Simulation summary

At the DFT (r2SCAN) level, Ga3AsS3 (No. 186) shows an electronic contribution to the dielectric constant from r2SCAN of 7.03.

At the DFT (r2SCAN) level, NbKS2 (No. 160) shows an electronic contribution to the dielectric constant from r2SCAN of 10.46.

At the DFT (r2SCAN) level, Zn3Te2S (Cmc21) shows an electronic contribution to the dielectric constant from r2SCAN of 7.03.

According to DFT (r2SCAN), SrMg(TeO3)2 (Pnma) has an electronic contribution to the dielectric constant from r2SCAN of 3.76.

According to DFT (r2SCAN), Mg4Si3As6Te (R3) has an electronic contribution to the dielectric constant from r2SCAN of 8.36.

At the DFT (r2SCAN) level, SrNaP (No. 189) shows an electronic contribution to the dielectric constant from r2SCAN of 6.71.

According to DFT (r2SCAN), MgZnF4 (I-4m2) has an electronic contribution to the dielectric constant from r2SCAN of 2.06.

According to DFT (r2SCAN), WBSe3 (No. 160) has an electronic contribution to the dielectric constant from r2SCAN of 9.84.

According to DFT (r2SCAN), ReTa5Cs6OCl4F30 (No. 1) has an electronic contribution to the dielectric constant from r2SCAN of 2.31.

At the DFT (r2SCAN) level, Be7GeN6 (No. 21) shows an electronic contribution to the dielectric constant from r2SCAN of 4.61.

According to DFT (r2SCAN), Al2ZnSiN4 (No. 26) has an electronic contribution to the dielectric constant from r2SCAN of 4.54.

According to DFT (r2SCAN), NbHfONS2 (No. 4) has an electronic contribution to the dielectric constant from r2SCAN of 9.36.

According to DFT (r2SCAN), ScY3Si4O14 (No. 3) has an electronic contribution to the dielectric constant from r2SCAN of 3.13.

According to DFT (r2SCAN), AlGaF6 (No. 149) has an electronic contribution to the dielectric constant from r2SCAN of 2.17.

According to DFT (r2SCAN), Cs2NaAs3O9 (P21/c) has an electronic contribution to the dielectric constant from r2SCAN of 2.63.

At the DFT (r2SCAN) level, BeCN2 (No. 122) shows an electronic contribution to the dielectric constant from r2SCAN of 3.54.

According to DFT (r2SCAN), AlBe4AsSe4 (No. 82) has an electronic contribution to the dielectric constant from r2SCAN of 6.24.

At the DFT (r2SCAN) level, SnHgCs2Se4 (No. 121) shows an electronic contribution to the dielectric constant from r2SCAN of 5.37.

At the DFT (r2SCAN) level, Sc2LiF7 (No. 119) shows an electronic contribution to the dielectric constant from r2SCAN of 2.13.

At the DFT (r2SCAN) level, RuN3F2 (C2/m) shows an electronic contribution to the dielectric constant from r2SCAN of 3.57.

At the DFT (r2SCAN) level, In2CuLiTe4 (No. 121) shows an electronic contribution to the dielectric constant from r2SCAN of 8.95.

According to DFT (r2SCAN), BeSiN2 (P-42c) has an electronic contribution to the dielectric constant from r2SCAN of 4.28.

At the DFT (r2SCAN) level, HfHgF6 (No. 148) shows an electronic contribution to the dielectric constant from r2SCAN of 2.40.

At the DFT (r2SCAN) level, ZnBe3Se4 (I-42m) shows an electronic contribution to the dielectric constant from r2SCAN of 5.79.

According to DFT (r2SCAN), ZnMg3O4 (No. 221) has an electronic contribution to the dielectric constant from r2SCAN of 3.43.

At the DFT (r2SCAN) level, zinc metaborate (No. 82) shows an electronic contribution to the dielectric constant from r2SCAN of 3.16.

At the DFT (r2SCAN) level, ilmenite magnesium metastannate shows an electronic contribution to the dielectric constant from r2SCAN of 3.57.

According to DFT (r2SCAN), GaZn2AgSe4 (No. 7) has an electronic contribution to the dielectric constant from r2SCAN of 6.88.

According to DFT (r2SCAN), SiB4O8 (No. 82) has an electronic contribution to the dielectric constant from r2SCAN of 2.14.

According to DFT (r2SCAN), ScBiO4 (No. 65) has an electronic contribution to the dielectric constant from r2SCAN of 5.35.

According to DFT (r2SCAN), potassium dititanate (No. 12) has an electronic contribution to the dielectric constant from r2SCAN of 3.34.

At the DFT (r2SCAN) level, Ga2Sc2Sr3BaO10 (No. 40) shows an electronic contribution to the dielectric constant from r2SCAN of 3.53.